Calculated properties

bare Ta(110), ordered monolayer of the sulfonic acid C10H5F17O3S (R-SO3H → RSO3* + ½ H2, R = 1H,1H,2H,2H-perfluorodecyl), 3.72 molecules per nm², 2 per cell; r²SCAN+rVV10 on rev-vdW-DF2 geometries (remark: this kind of calculation missed its lab check; such changes were mostly too negative); ΔΦ -1.46 eV
amorphous In-Zn-O with In:Zn = 1:2, O atom (bonded to 2 In and 3 Zn; 3.57 Å from the defect) at interstitial H (charge -1; as a hydroxyl; nearest metals Zn at 2.4 Å, Zn at 2.4 Å, Zn at 2.4 Å, Zn at 2.4 Å and In at 2.5 Å); r2SCAN (remark: such values missed their lab check; a learned potential made the glass; it may ionize in a larger cell; metals trap two of the electrons, and in HSE06 such forms are almost never as stable as charge +1); ¹⁷O quadrupole coupling C_Q (eQV_zz/h) 2.78 MHz; asymmetry η_Q of the quadrupole coupling tensor 0.76
polar o-HfO2 with 12.5% of the cations replaced by Ce, (001) layer under equibiaxial strain of +2%, one Hf28Ce4O64 special quasi-random cell, domain-wall-free switching with interchange of spacer and polar sublayers; r2SCAN (remark: the same calculation in r2SCAN+rVV10 missed its lab check; real films switch at far lower fields); forward-switching intrinsic E_c, from the steepest gradient of the energy–polarization path 15.9 MV/cm; theoretical intrinsic coercivity from the steepest slope of the polarization-reversal path, backward 19.6 MV/cm
short-circuited Mo(110)/Hf0.5Zr0.5O2(001)/Mo(110) capacitor with a polar Pca2_1 film, t = 8 cation planes, ordered alloy, bcc Mo lattice-matched to the film by strain, abrupt single-domain model, P counted from cubic fluorite and pointing bottom to top, interstitial H between planes 1 and 2 (cation planes, from the bottom), one per 79 Å² of interface, uncharged cell; LDA on r²SCAN+rVV10 geometries (remark: not checked against measurements); raw formation energy of an added H atom with respect to H2 at 0 K 0.48 eV
amorphous Ga-Zn-O with Ga:Zn = 1:2, Zn atom (neighbours O at 2.00, 2.13 and 2.14 Å; H at 1.65 Å; nearest metal Zn at 2.81 Å; 1.65 Å from the defect) at an O vacancy holding one H (charge 0; as H on metal; the missing O was bonded to 1 Ga and 2 Zn; nearest metals Zn at 1.7 Å, Ga at 1.9 Å, Zn at 2.3 Å, Zn at 3.2 Å and Zn at 3.4 Å); r2SCAN (remark: not checked against measurements; a learned potential made the glass; it may ionize in a larger cell; the isotropic part lacks core polarization; this form is never the stable one in HSE06); isotropic HFCC of ⁶⁷Zn -0.5 MHz; ⁶⁷Zn hyperfine tensor eigenvalue closest to zero -1.7 MHz; zinc-67 principal hyperfine parameter A of intermediate magnitude -7.7 MHz; largest-magnitude principal value of the ⁶⁷Zn hyperfine tensor 7.8 MHz
I loss from adsorbed SiH2I2 to give SiH2I* and I* on the Co/Si termination of CoSi(100) after preadsorption of 3.4 CH2CHCH2/nm², lateral cell area: 1.17 nm²; rev-vdW-DF2 (remark: this method missed its lab check on clean surfaces' barriers; the layer rearranges into a higher form than its reference, and a lower one may exist; the barrier may be too high, as the path starts above the reactants' lowest state); E_a of the reverse step, with the products adsorbed apart as the reference 1.58 eV
Ni atom inserted into amorphous GeS2, for q = +2, averaged over cells with only the lowest-energy site of each counted; r2SCAN (remark: this method missed its lab check; a learned potential made the glass; the guest binds to a flaw of the glass in some cells); first-neighbour distance of the Ni atom 2.16 angstrom
the reaction SiH2Cl2* → SiHCl2* + H* on Ru/Si-terminated CsCl-type RuSi(110) precovered with 16.5 Ru per nm², 0.97 nm² cell; harmonic transition-state theory on r²SCAN+rVV10//rev-vdW-DF2 (remark: the same calculation in rev-vdW-DF2 missed its lab check on clean surfaces' barriers; the surface itself rearranges; the program warned about an electronic state; an adsorbed state may be short-lived; no saddle was found on the path; further bonds break past the saddle); log10 of the reverse rate constant in s⁻¹ at 300 °C, per site at unit coverages -9.9
Si0.5Ge0.5(100)-(2×1):H with one H per dimer atom, Cl atom (in BCl2; bonded to B; one of 2 alike) of the adsorbed product of the step Si-H* + BCl3 → Si-BCl2* + HCl, adsorption density 0.82 nm⁻²; r²SCAN ΔSCF on r²SCAN+rVV10 geometries (remark: not checked against measurements; one random arrangement of the alloy; the product may have lower forms); Cl 2p3/2 core-level shift (CLS) from the line of Cl bound to B in gas-phase BCl3 -2.27 eV; Cl 2p3/2 CLS in the initial-state approximation, relative to Cl bonded to B in isolated BCl3 molecules -0.24 eV; final-state term of ΔBE(Cl 2p3/2) vs. gas-phase BCl3 (reference Cl bonded to B) -2.03 eV
amorphous phase of In-Ga-Zn-O with 4:1:1 cation stoichiometry, Ga atom (bonded to 4 O; 3.49 Å from the defect) at interstitial H (charge -1; as a hydroxyl; nearest metals Zn at 2.3 Å, In at 2.6 Å, In at 2.6 Å, Zn at 2.9 Å and In at 3.0 Å); r2SCAN (remark: not checked against measurements; a learned potential made the glass; it may ionize in a larger cell; metals trap two of the electrons, and in HSE06 such forms are almost never as stable as charge +1; without the cell's charged background, about 0.2 eV higher per unit of positive charge; with the core hole its sign may differ); initial-state Ga 1s core-level binding energy shift relative to the Ga average in the defect-free film 0.19 eV; Ga 1s binding energy shift in the initial-state approximation, relative to the same atom without the defect -0.01 eV
a-HfO2 and a-SiO2 between two TiN(001) electrodes (+1.7 O/nm²), interstitial H (1.0 Å outside the electrode's outer plane against the amorphous HfO2; nearest its centre are H at 0.0 Å, N at 1.0 Å and O at 2.2 Å) in a stack; PBEsol on r²SCAN geometries (remark: atoms' shifts narrowly missed their lab check; one small model of the interface; the stack has a lower, rebuilt form); defect-induced initial-state N 1s CLS of a single atom at 1.0 Å from the centre of the defect 0.16 eV; defect-induced O 1s XPS binding energy shift in the initial-state approximation, averaged over 2 atoms located 2.2 Å from the center of the defect 0.10 eV; defect-induced initial-state O 1s CLS of a single atom at 2.3 Å from the centre of the defect 0.10 eV; defect-induced initial-state Ti 2p CLS of a single atom at 2.4 Å from the centre of the defect -0.03 eV; defect-induced Ti 2p XPS binding energy shift in the initial-state approximation, averaged over 2 atoms located 2.5 Å from the center of the defect -0.08 eV; defect-induced initial-state Ti 2p CLS of a single atom at 2.6 Å from the centre of the defect -0.09 eV
Si-H bond of Si(OSiH3)2(SiH3)-H, a model cluster for native silicon oxide, oxidized by aqueous H2O2 with added NH3, 3 extra waters included explicitly, relative to the preassociated etchant at 1 M, multistep oxidation path; ωB97M-V/C-PCM//B3LYP-D4 (remark: this method missed its lab check; the change with temperature is unreliable; probably too high, as this functional overestimates saddles with a long O-O bond); log10 of the pseudo-first-order Eyring rate constant per bond in s⁻¹ at 80 °C and 1 mol/L preassociated etchant -2.1
clean W(110), Sn atom (bonded to 4 N, and to 3 W of the surface) of intact adsorbed Sn(NMe2)4, adsorption density 0.88 nm⁻²; r²SCAN+rVV10 (remark: at best metastable, as a reacted form is lower); shortest Sn–N bond length 2.07 angstrom; max. Sn-N bond distance 2.28 angstrom; distance from Sn to the nearest surface W atom 2.94 angstrom; longest adsorbate–surface Sn–W bond 3.40 angstrom; height above the topmost non-hydrogen atom of the adsorbate-free surface 2.6 angstrom
gaseous SnMe3(vinyl), name: trimethyl(vinyl)tin; binary-encounter-Bethe (BEB) theory on G0W0 levels//ωB97X-D3(BJ) (remark: not checked against measurements); total electron ionization cross section at 10 eV 0.0449 Å²; total electron ionization cross section at 12 eV 1.07 Å²; total electron ionization cross section at 15 eV 3.20 Å²; total electron ionization cross section at 20 eV 7.91 Å²; total electron ionization cross section at 30 eV 14.3 Å²; total electron ionization cross section at 50 eV 18.9 Å²
α-Al2O3 (R-3c), Ca on Al's site next to F on O's site, charge +2, spin 1, about C1 symmetry, nucleus: Al with 6 O at 1.80 to 2.13 Å, 6.47 Å from the atom with the most spin; HSE06 (remark: the isotropic part lacks core polarization); smallest-magnitude principal component of A(²⁷Al) -11.8 MHz; intermediate-magnitude principal component of A(²⁷Al) -12.5 MHz; aluminum-27 A-tensor principal value with the largest magnitude -12.9 MHz
bulk MgO (Fm-3m), etch reaction MgO(s) + 2 Hdmae(g) → Mg(dmae)2(g) + H2O(g) (dmae = 2-dimethylaminoethoxide); HSE06-D3(BJ)//r²SCAN+rVV10 (remark: only r2SCAN+rVV10 has a lab check's verdict); overall reaction energy per atom removed 1.99 eV
amorphous phase of In-Ga-Zn-O with 5:1:3 cation stoichiometry, In atom (bonded to 6 O; 2.07 Å from the defect) at an O vacancy (charge +2; the missing O was bonded to 2 In and 2 Zn; nearest metals In at 2.1 Å, Zn at 2.4 Å, In at 2.6 Å, Zn at 2.8 Å and Zn at 2.8 Å); r2SCAN (remark: such values missed their lab check, which had only other elements; a learned potential made the glass; includes a lasting rearrangement of the glass); indium-115 quadrupolar coupling C_Q -266 MHz; asymmetry η_Q of the quadrupole coupling tensor 0.58
amorphous In-Ga-O with In:Ga = 2:1, O atom (bonded to 3 In and 1 Ga at 1.94 to 2.34 Å), quenched sample no. 6, free of defects; HSE06 on r²SCAN geometries (remark: such values missed their lab check; a learned potential made the glass); ¹⁷O quadrupole coupling C_Q (eQV_zz/h) -2.70 MHz
acid-hydrolytic rupture of the Si–N linkage of Si(NHSiH3)2(OH)-NHSiH3 (a molecular model of silicon nitride) by H3O⁺ in aqueous media, associative alternative to the lowest reaction path identified, at 1 M etchant with 3 more explicit waters; ωB97M-V/SMD//B3LYP-D4 (remark: this method missed its lab check; ωB97M-V's Si-N barriers are far below those from measured etch rates); ΔG‡(25 °C, largest rise from reactants or any earlier minimum) 48.2 kJ/mol
W substituting for Si near the interface between Si4O5N2 and Si(001), 1.4 Å deep in the a-Si4O5N2 layer measured from interface 2, bonded to 1 N and 3 O; TASK (remark: one site in one model; the same calculation in HSE06 missed its lab check); defect level (+1/0) above E_V of silicon 0.35 eV
hydroxylated monoclinic HfO2(-111), with 2.3 terminal OH and 2.3 bridging OH per nm², band of the C-H stretch of CH2 bonded to Al and C (the lower in wavenumber of 2 such; one mode per cell) at the reacting site after the step O-H* + AlEt3 → O-AlEt2* + C2H6, 1.3 nm² cell; rev-vdW-DF2 (remark: not checked against measurements; the product may have lower forms); IR intensity per cell with the field normal to the surface 17 km/mol
layered hexagonal AlN alloyed with Mg and Zr (8.33% and 8.33% of the cation sublattice, respectively), flat layers imposed, pinned to the wurtzite polymorph's (0001) surface mesh, biaxial in-plane strain of -2%, cation disorder from a single Al40Mg4Zr4N48 SQS; PBEsol (remark: not checked against measurements); ΔE vs. wurtzite film 435.7 meV per formula unit
a 6-atom Ta cluster on monolayer MoSe2, lowest form found, unreacted with the surface; HSE06+D3(BJ)//r²SCAN+rVV10 (remark: the same calculation in r2SCAN+rVV10 missed its lab check; rests on an intact structure that is metastable against reacting with the surface); energy gain per atom on clustering of isolated adatoms (positive if clustering is favorable) 2.94 eV; E_b = (E_slab + n E_atom − E_cluster/slab)/n 5.46 eV; binding energy relative to separate adsorbed clusters of 4 and 2 atoms (positive if bound) 5.59 eV
thermal ALD of Ti5Si3 on Si/Ti-terminated Ti5Si3(0001) from Ti(N(CH3)2)2Cl2, then SiH3Cl, doses: 10 Pa for 2 s then 100 Pa for 10 s, with 5 s purges; a mean-field microkinetic model on optB88-vdW//rev-vdW-DF2 (worse than guessing on published processes) (remark: this model missed its lab check; growth from the precursor alone may be false; the model has no sink for the precursor's carbon, so any that stays limits growth; no growth of Ti5Si3, with solid SiC favoured; that may be false, as this functional puts deposition too far uphill; the precursor alone deposits more if its residues can form a compound); net Si deposition per ALD cycle at 400 °C 0.00 atoms/nm²; net Ti deposition per ALD cycle at 400 °C 0.00 atoms/nm²